Simulation summary

When the elementary step *HCl → *Cl + *H on the Al-terminated (100) surface of NiAl is calculated with RPBE//rev-vdW-DF2 (remark: probably too high; no saddle, as the path falls straight to the products; a reactant or product has no intact minimum), the maximum energy along the proposed reaction path, relative to the gas-phase reactant is -0.12 eV.
When the reaction Zn(C2H5)2* → Zn(C2H5)* + C2H5* on Ru(0001) precovered with 5.9 Cl per nm² (1.02 nm² cell) is calculated with RPBE//rev-vdW-DF2 (remark: no saddle was found on the path), the maximum energy along the proposed reaction path, relative to the gas-phase reactant is 0.66 eV.
When the reaction Ru(dmbd)(CO)3* → Ru(CO)3* + dmbd* on Al-terminated RuAl(100) precovered with 22.3 Ru per nm² (1.61 nm² cell, dmbd: 2,3-dimethylbutadiene) is calculated with r²SCAN+rVV10//rev-vdW-DF2 (remark: the same calculation in rev-vdW-DF2 missed its lab check on clean surfaces' barriers; the surface itself rearranges; may include the slab's own magnetism; the layer rearranges into a higher form than its reference, and a lower one may exist; the search may have missed a lower arrangement of the layer; no saddle was found on the path), the maximum energy along the proposed reaction path, relative to the gas-phase reactant is -5.29 eV.
We ran rev-vdW-DF2 on the elementary step SiHF3* + * → SiF3* + H* on Ir(100) (remark: this method missed its lab check; it probably has a faster way to split; no saddle was found on the path; a reactant or product has no intact minimum) and found that its maximum energy along the proposed reaction path, relative to the gas-phase reactant is -0.20 eV.
When the splitting of surface-bound HBr into adsorbed bromine and hydrogen atoms on Hf/N-terminated HfN(100) is calculated with r²SCAN+rVV10//rev-vdW-DF2 (remark: the same calculation in rev-vdW-DF2 missed its lab check; probably too high; no saddle, as the path falls straight to the products; a reactant or product has no intact minimum), the maximum energy along the proposed reaction path, relative to the gas-phase reactant is -0.65 eV.
We ran RPBE//rev-vdW-DF2 on the reaction Al(CH3CH(CH2)CH3)I2* → Al(CH3CH(CH2)CH3)I* + I* on Al-terminated D023-ZrAl3(110) (remark: no saddle was found on the path; a reactant or product has no intact minimum) and found that its maximum energy along the proposed reaction path, relative to the gas-phase reactant is -0.99 eV.
We ran RPBE//rev-vdW-DF2 on O3* → O2* + O* on Rh(211) precovered with 5.6 Cl/nm² (simulation cell of 1.07 nm² in the surface plane) (remark: no saddle, as the path falls straight to the products; a reactant or product has no intact minimum) and found that its maximum energy along the proposed reaction path, relative to the gas-phase reactant is -1.17 eV.
When the reaction Ni(CH2CHCH2)(Cp)* → Ni(Cp)* + CH2CHCH2* on Ni-terminated δ-Ni2Si(100) (axes b < a < c) precovered with 1.9 CH2CHCH2 per nm² (simulation cell of 1.05 nm² in the surface plane) is calculated with RPBE//rev-vdW-DF2 (remark: the layer rearranges into a higher form than its reference, and a lower one may exist; no saddle was found on the path), the maximum energy along the proposed reaction path, relative to the gas-phase reactant is 0.90 eV.